DFT results

| Compound | Space group | System | Method | Remark | Result |
|---|---|---|---|---|---|
| ZrTiO4 | Cm | - | rigid-ion Morse (force field) | - | volume 13.7 Å^3/atom |
| MgFeO2 | P4/mmm | - | SevenNet-l3i5 (machine-learned potential) | without LO-TO splitting | maximum zone-center phonon frequency (no LO-TO splitting) 535 cm^-1 |
| TaNbO5 | Pm | -1.2% biaxial strain in the (010) plane | GGA-PBE | doubtful | hole eff. mass (directional harmonic avg.) 2.134 mₑ |
| wurtzite GeC | P63mc | started as wurtzite | MACE-MPA-0 (machine-learned potential) | - | total-energy difference E − E_P63mc 10.18 meV per atom |